Simulation summary

- Y$_{5}$As (R$\bar{3}$m, rhombohedral): r2SCAN+D3(BJ)-ATM calculated band gap 0.00 eV